Simulation summary

| formula | space group | method | result | measured |
|---|---|---|---|---|
| K3Li2RhF9 | P-3m1 | r²SCAN shifted to the HSE06 gap | refractive index at 589 nm (across c) 1.74; refractive index at 589 nm (along c) 1.61 | - |
| orthorhombic Sr$_4$GaRuO$_8$ | Cmmm, no. 65 | r²SCAN shifted to the HSE06 gap | refractive index at 589 nm (along a) 2.28; refractive index at 589 nm (along b) 2.18; refractive index at 589 nm (along c) 2.27 | - |
| monoclinic KNbPSe$_5$ | C2/m, no. 12 | r²SCAN+rVV10 shifted to the HSE06 gap | refractive index at 589 nm (at 33° from a) 2.84; refractive index at 589 nm (at 43° from c) 2.98; refractive index at 589 nm (along b) 3.26 | - |
| rhombohedral MgOsF$_6$ | R$\bar{3}$, no. 148 | r²SCAN shifted to the HSE06 gap | refractive index at 589 nm (across c) 1.60; refractive index at 589 nm (along c) 1.62 | - |
| orthorhombic RbZnMoF$_6$ | Imma, no. 74 | r²SCAN+U shifted to the HSE06 gap | refractive index at 589 nm (along a) 1.53; refractive index at 589 nm (along b) 1.51; refractive index at 589 nm (along c) 1.51 | - |
| orthorhombic BiCuPdSe$_3$ | P2$_1$2$_1$2$_1$, no. 19 | r²SCAN shifted to the HSE06 gap | refractive index at 589 nm (along a) 4.20; refractive index at 589 nm (along b) 4.45; refractive index at 589 nm (along c) 4.57 | - |
| monoclinic SrMgUO$_5$ | C2/c, no. 15 | r²SCAN shifted to the HSE06 gap | refractive index at 589 nm (at 8° from c) 1.90; refractive index at 589 nm (along b) 1.91; refractive index at 589 nm (nearly perpendicular to the bc plane) 1.94 | - |
| rhombohedral CeAgTeS | R$\bar{3}$m, no. 166 | r²SCAN+rVV10 shifted to the HSE06 gap | refractive index at 589 nm (across c) 2.72; refractive index at 589 nm (along c) 2.74 | - |
| CsLiHgS2 | Cmme | r²SCAN+rVV10 shifted to the HSE06 gap | refractive index at 589 nm (along a) 2.13; refractive index at 589 nm (along b) 2.22; refractive index at 589 nm (along c) 2.34 | - |
| Cs5Au4I | P4/mmm | r²SCAN shifted to the HSE06 gap with spin–orbit coupling | refractive index at 589 nm (across c) 2.66; refractive index at 589 nm (along c) 2.68 | - |
| rhombohedral RbNdO$_2$ | R$\bar{3}$m, no. 166 | r²SCAN shifted to the HSE06 gap | refractive index at 589 nm (across c) 1.92; refractive index at 589 nm (along c) 1.83 | - |
| monoclinic BiAs$_3$S$_6$ | P2$_1$/m, no. 11 | r²SCAN+rVV10 shifted to the HSE06 gap | refractive index at 589 nm (at 17° from c) 3.63; refractive index at 589 nm (at 36° from a) 4.52; refractive index at 589 nm (along b) 5.17 | - |
| monoclinic CsCu$_2$F$_7$ | C2/c, no. 15 | r²SCAN shifted to the HSE06 gap | refractive index at 589 nm (perpendicular to the ab plane) 1.63; refractive index at 589 nm (along b) 1.80; refractive index at 589 nm (along a) 1.83 | - |
| Na2Mn(SO4)2·2H2O | P21/c | r²SCAN+U shifted to the HSE06 gap | refractive index at 589 nm (at 27° from c) 1.57; refractive index at 589 nm (along b) 1.58; refractive index at 589 nm (at 43° from a) 1.60 | refractive index 1.545 (at 589 nm, middle principal value) |
| monoclinic Ca$_3$Si$_4$P$_6$ | P2$_1$/m, no. 11 | r²SCAN shifted to the HSE06 gap | refractive index at 589 nm (perpendicular to the ab plane) 3.37; refractive index at 589 nm (along b) 3.53; refractive index at 589 nm (along a) 3.66 | - |
| trigonal Li$_2$PmCoH$_8$ | P$\bar{3}$m1, no. 164 | r²SCAN shifted to the HSE06 gap | refractive index at 589 nm (across c) 2.49; refractive index at 589 nm (along c) 2.48 | - |
| monoclinic Li$_4$(OH)$_3$Cl | P2$_1$/m, no. 11 | r²SCAN shifted to the HSE06 gap | refractive index at 589 nm (along b) 1.50; refractive index at 589 nm (at 41° from a) 1.50; refractive index at 589 nm (at 37° from c) 1.51 | - |
| Be2Ge2AsP3 | C2 | r²SCAN shifted to the HSE06 gap | refractive index at 589 nm (at 52° from a) 3.37; refractive index at 589 nm (along b) 3.44; refractive index at 589 nm (at 25° from c) 3.46 | - |
| tetragonal Cs$_3$Li$_2$Br$_3$Cl$_2$ | I4/mmm, no. 139 | r²SCAN+rVV10 shifted to the HSE06 gap | refractive index at 589 nm (across c) 1.69; refractive index at 589 nm (along c) 1.68 | - |
| triclinic NaNpTe$_2$O$_8$ | P$\bar{1}$, no. 2 | r²SCAN shifted to the HSE06 gap | refractive index at 589 nm (at 26° from b) 2.05; refractive index at 589 nm (at 37° from c) 2.13; refractive index at 589 nm (at 46° from a) 2.58 | - |
| orthorhombic Sr$_2$VMoO$_6$ | Fmm2, no. 42 | r²SCAN+U shifted to the HSE06 gap | refractive index at 589 nm (along a) 3.21; refractive index at 589 nm (along b) 2.87; refractive index at 589 nm (along c) 3.42 | - |
| orthorhombic MgTeO$_4$ | Cmmm, no. 65 | r²SCAN shifted to the HSE06 gap | refractive index at 589 nm (along a) 1.96; refractive index at 589 nm (along b) 1.84; refractive index at 589 nm (along c) 1.96 | - |
| monoclinic CsAsCl$_4$ | P2$_1$, no. 4 | r²SCAN+rVV10 shifted to the HSE06 gap | refractive index at 589 nm (at 24° from c) 1.79; refractive index at 589 nm (along b) 1.89; refractive index at 589 nm (at 34° from a) 2.04 | - |
| monoclinic BaAsSe$_3$ | P2$_1$/c, no. 14 | r²SCAN+rVV10 shifted to the HSE06 gap | refractive index at 589 nm (along b) 2.86; refractive index at 589 nm (at 16° from a) 2.88; refractive index at 589 nm (at 50° from c) 2.94 | - |